First-principles data

formula  symmetry  theory  VBM-referenced center of mass of the occupied Te 5p partial DOS [eV]
Mn$_{3}$Si$_{2}$Te$_{6}$ (manganese silicon telluride)  #163  r2SCAN+rVV10  -2.98